{"formula": "CoPtBe2", "sg": "Fm-3m", "xc": "r2SCAN", "Im ε_inter at ħω = 3 eV": 15, "Im ε_inter at ħω = 5 eV": 5.8}
{"formula": "Li₂Pd₃Al", "sg": "P-3m1, no. 164", "xc": "r2SCAN", "Im ε_inter at ħω = 3 eV": 8.1, "Im ε_inter at ħω = 5 eV": 4.5}
{"formula": "Ba₂InReO₆", "sg": "Fm-3m, no. 225", "xc": "r2SCAN", "Im ε_inter at ħω = 3 eV": 0.18, "Im ε_inter at ħω = 5 eV": 3.5}
{"formula": "Ni12AlAs3", "sg": "P4/mmm", "xc": "r2SCAN", "Im ε_inter at ħω = 0.5 eV": 37, "Im ε_inter at ħω = 0.75 eV": 37, "Im ε_inter at ħω = 1 eV": 35, "Im ε_inter at ħω = 1.25 eV": 59, "Im ε_inter at ħω = 1.5 eV": 61, "Im ε_inter at ħω = 2 eV": 25}
{"formula": "PtAgSn₂", "sg": "P-3m1, no. 164", "xc": "r2SCAN", "Im ε_inter at ħω = 3 eV": 7.2, "Im ε_inter at ħω = 5 eV": 4.8}
{"formula": "Zr₃RhPd₂Al₃", "sg": "P-62m, no. 189", "xc": "r2SCAN", "Im ε_inter at ħω = 0.5 eV": 38, "Im ε_inter at ħω = 0.75 eV": 37, "Im ε_inter at ħω = 1 eV": 24, "Im ε_inter at ħω = 1.25 eV": 24, "Im ε_inter at ħω = 1.5 eV": 28, "Im ε_inter at ħω = 2 eV": 23}
{"formula": "Ti2IrPd5", "sg": "Pbam", "xc": "r2SCAN", "Im ε_inter at ħω = 3 eV": 27, "Im ε_inter at ħω = 5 eV": 6.5}
{"formula": "LaYNi₂Si₂", "sg": "P-3m1, no. 164", "xc": "r2SCAN", "Im ε_inter at ħω = 0.5 eV": 47, "Im ε_inter at ħω = 0.75 eV": 56, "Im ε_inter at ħω = 1 eV": 37, "Im ε_inter at ħω = 1.25 eV": 20, "Im ε_inter at ħω = 1.5 eV": 16, "Im ε_inter at ħω = 2 eV": 10}
{"formula": "Y₃Au₂Cd₃", "sg": "P-62m, no. 189", "xc": "r2SCAN", "Im ε_inter at ħω = 3 eV": 6.7, "Im ε_inter at ħω = 5 eV": 5.3}
{"formula": "LuScO₂", "sg": "R-3m, no. 166", "xc": "r2SCAN", "Im ε_inter at ħω = 3 eV": 1.2, "Im ε_inter at ħω = 5 eV": 1.7}
{"formula": "Pt3In2Sn2", "sg": "C2/m", "xc": "r2SCAN", "Im ε_inter at ħω = 0.5 eV": 52, "Im ε_inter at ħω = 0.75 eV": 37, "Im ε_inter at ħω = 1 eV": 31, "Im ε_inter at ħω = 1.25 eV": 26, "Im ε_inter at ħω = 1.5 eV": 21, "Im ε_inter at ħω = 2 eV": 15}
{"formula": "ZrTa₂C₃", "sg": "Immm, no. 71", "xc": "r2SCAN", "Im ε_inter at ħω = 0.5 eV": 48, "Im ε_inter at ħω = 0.75 eV": 18, "Im ε_inter at ħω = 1 eV": 11, "Im ε_inter at ħω = 1.25 eV": 9.2, "Im ε_inter at ħω = 1.5 eV": 8.3, "Im ε_inter at ħω = 2 eV": 5.4}
{"formula": "Tm2Pd2In", "sg": "P4/mbm", "xc": "r2SCAN", "Im ε_inter at ħω = 0.5 eV": 86, "Im ε_inter at ħω = 0.75 eV": 62, "Im ε_inter at ħω = 1 eV": 40, "Im ε_inter at ħω = 1.25 eV": 24, "Im ε_inter at ħω = 1.5 eV": 19, "Im ε_inter at ħω = 2 eV": 13}
{"formula": "V5W4Rh", "sg": "P4/mmm", "xc": "r2SCAN", "Im ε_inter at ħω = 3 eV": 21, "Im ε_inter at ħω = 5 eV": 18}
{"formula": "Ca₃Ge₅", "sg": "Cmcm, no. 63", "xc": "r2SCAN", "Im ε_inter at ħω = 0.5 eV": 30, "Im ε_inter at ħω = 0.75 eV": 31, "Im ε_inter at ħω = 1 eV": 23, "Im ε_inter at ħω = 1.25 eV": 19, "Im ε_inter at ħω = 1.5 eV": 19, "Im ε_inter at ħω = 2 eV": 19}
{"formula": "BaAu₄", "sg": "I4/mmm, no. 139", "xc": "r2SCAN", "Im ε_inter at ħω = 0.5 eV": 16, "Im ε_inter at ħω = 0.75 eV": 16, "Im ε_inter at ħω = 1 eV": 33, "Im ε_inter at ħω = 1.25 eV": 44, "Im ε_inter at ħω = 1.5 eV": 21, "Im ε_inter at ħω = 2 eV": 11}
{"formula": "Zr₃TaN₄", "sg": "R-3m, no. 166", "xc": "r2SCAN", "Im ε_inter at ħω = 3 eV": 1.4, "Im ε_inter at ħω = 5 eV": 3.5}
{"formula": "CaScTiIr₂", "sg": "I-4m2, no. 119", "xc": "r2SCAN", "Im ε_inter at ħω = 3 eV": 13, "Im ε_inter at ħω = 5 eV": 11}
{"formula": "BaSrZnGa", "sg": "F-43m", "xc": "r2SCAN", "Im ε_inter at ħω = 0.5 eV": 23, "Im ε_inter at ħω = 0.75 eV": 53, "Im ε_inter at ħω = 1 eV": 25, "Im ε_inter at ħω = 1.25 eV": 21, "Im ε_inter at ħω = 1.5 eV": 17, "Im ε_inter at ħω = 2 eV": 16}
{"formula": "HgCdTeSe", "sg": "R3m, no. 160", "xc": "r2SCAN+rVV10", "Im ε_inter at ħω = 3 eV": 7.3, "Im ε_inter at ħω = 5 eV": 7.9}
{"formula": "La₂YbH₈", "sg": "Immm, no. 71", "xc": "r2SCAN", "Im ε_inter at ħω = 3 eV": 4.2, "Im ε_inter at ħω = 5 eV": 6.2}
{"formula": "L10 Ni2FeGa", "sg": "I4/mmm", "xc": "r2SCAN", "Im ε_inter at ħω = 3 eV": 11, "Im ε_inter at ħω = 5 eV": 6.4}
{"formula": "Mg₂CuZn", "sg": "Cmcm, no. 63", "xc": "r2SCAN", "Im ε_inter at ħω = 3 eV": 6.4, "Im ε_inter at ħω = 5 eV": 2.4}
{"formula": "Sr3Pd3Ga8", "sg": "Immm", "xc": "r2SCAN", "Im ε_inter at ħω = 3 eV": 14, "Im ε_inter at ħω = 5 eV": 5.7}